First-principles data

R-3m Bi3Se4(0001) on P63/mmc MoSe2(0001); r2SCAN+rVV10 (remark: this method failed a lab check: work of separation); work of separation: 0.26 J/m²
Mo(110) on top of WO$_2$(111); r2SCAN+rVV10; work of separation: 2.64 J/m²; work of adhesion (at most twice the metal's surface energy): 2.64 J/m²; contact angle: 103 degrees; spacing: 1.60 Å
Pm-3m YZn(111) on P-3m1 Sb2Te(0001); r2SCAN+rVV10; work of separation: 2.59 J/m²; shortest distance across: 2.61 Å; contact potential: -1.88 eV
MgAl$_2$Se$_4$(0001) with a BaAu$_2$O$_4$(101) overlayer; r2SCAN+rVV10; work of separation: 0.61 J/m²; shortest distance across: 1.78 Å; interface dipole: -0.32 eV
Cmcm LaRh(010) on P63/mmc BN(0001); r2SCAN+rVV10 (remark: this method failed a lab check: work of separation); work of separation: 0.40 J/m²
Bi$_2$GeO$_5$(110) with a CaZrO$_3$(100) overlayer; r2SCAN+rVV10; work of separation: 1.59 J/m²; shortest distance across: 2.08 Å; interface dipole: 0.70 eV
Nb$_3$Se$_4$(10-10) with a HfTe$_3$(001) overlayer; r2SCAN+rVV10; work of separation: 0.95 J/m²; shortest distance across: 2.77 Å; contact potential: 1.55 eV
Ga$_4$GeO$_8$(20-1) with a K$_3$Sb(0001) overlayer; r2SCAN+rVV10; work of separation: 0.54 J/m²; shortest distance across: 2.57 Å; interface dipole: -2.94 eV